Computed values

Formula & Symmetry & System & Functional & Result & lab value \\
\hline
tetragonal CdSe & P4₂/mnm, #136 & - & DFT-HSE06 & lattice constant a 7.476 Å; lattice constant c 4.366 Å; density 5.210 g/cm³; mean distance to the nearest neighbour 2.635 Å; shortest distance between two atoms 2.635 Å & CdSe (P63mc): density = 5.66 g/cm³ \\
LaCoC & P21/c & (010) surface, 6.2 Å film & DFT-HSE06 & electron affinity 2.17 eV & - \\
trigonal YNi₃AuB & P-31m, #162 & Ga atom occupying a B lattice site, substitution level 1/6 & DFT-r2SCAN & lattice constant a 5.138 Å; lattice constant c 7.268 Å; mean distance from the doped site to its 6 nearest neighbours 2.240 Å; change in volume per atom 2.740 % & - \\
MgCd3STe3 & R3m & (11-20) surface, 6.7 Å film & DFT-HSE06 & ionization energy 6.01 eV & - \\